Calculated properties

| Compound | Case | Method | Remark | Isotropic ²⁹Si hyperfine parameter A_iso [MHz] | Anisotropic part b of the silicon-29 hyperfine interaction (where A∥ = a + 2b) [MHz] |
|---|---|---|---|---|---|
| 4H-SiC | F–N defect pair (F_C–N_i), 4H polytype, charge +1, spin 1/2, on the hexagonal site of C, about Cs symmetry, nucleus: Si with 4 C at 1.88 Å, 4.26 Å from the atom with the most spin | DFT-HSE06 | a lower, rearranged state exists; the isotropic part lacks core polarization | -12.5 | -3.96 |